aluminium antimonide (No. 216), H(Sb) center by r2SCAN+rVV10 (remark: may be far off, from a poor partition) -> Bader charge of the H atom (defect charge +2) -0.75 e, Bader charge of the H atom (defect charge 0) -0.77 e, Bader charge of the H atom (defect charge -1) -0.83 e, Bader charge of the H atom (defect charge -2) -0.87 e
Al5Mo (No. 167), Mo(Al) center, site symmetry .2, multiplicity 18 by r2SCAN + dilute-defect thermodynamics with r2SCAN vibrations (remark: not checked against measurements) -> log10 of the equilibrium concentration per lattice site at 400 °C (stoichiometric crystal) -16.5, log10 of the equilibrium concentration per lattice site at 400 °C (0.2 at.% excess Al) -21.1, log10 of the equilibrium concentration per lattice site at 400 °C (0.2 at.% excess Mo) -3.1
Cl on O's site in amorphous InGaZnO4 of low density (4.75 g/cm³), at an O site originally bonded to Ga at 1.83 Å, Zn at 2.00 Å, In at 2.06 Å, Fermi level at the conduction band minimum, against ½Cl2 and ½O2 by hybrid DFT (HSE06) (remark: a learned potential made the glass; not checked against measurements; one site in one model) -> formation energy (charge +1) 1.79 eV
4-layer stack of H-MoTe2 in AbA BcB CbC AcA stacking, site letters run upward through the stack, cations lowercase and anions uppercase by HSE06-D3(BJ) on r2SCAN+rVV10 geometries (remark: not checked against measurements) -> electrostatic potential step (vacuum above minus below) 0.0 mV, out-of-plane 2D polarization (positive upward) 0.000 pC/m